r2SCAN meta-GGA gives Fe3Rh3Pt2 [Pmmm] a site-projected magnetic moment of Pt of 0.03 Bohr magnetons.

r2SCAN meta-GGA predicts that tetragonal Au1 O1 Sc1 Y2 [P4/mmm, #123] has a site-projected magnetic moment of Sc of 0.05 Bohr magnetons.